Calculated properties

GaAlBAs3 in #156, -1.5% equibiaxial strain in (0001) / DFT-PBEsol / elastic strain energy: 4.978 meV per atom / mean in-plane stress σ_∥ (positive = tensile): -2.745 GPa
Sc6Sb2PS3 in #12 / DFT (LDA) / density of states within about 0.4 eV of the Fermi energy: 0.406 states/eV per atom